Computed values

At the HSE06 ΔSCF on r2SCAN+rVV10 geometries level, a surface In atom (bonded to 5 O, and to O of the adsorbate; 1.3 Å below the adsorbate-free surface's top heavy atom; one of 3 alike) beside the adsorbed product of the step OH* + H2O2 → OOH* + H2O on hydroxylated bixbyite In2O3(111), with 3.4 bridging OH per nm² (coverage 0.56 per nm²) (remark: the product may have lower forms) shows an In 3d5/2 binding energy shift relative to the substrate peak of 0.47 eV.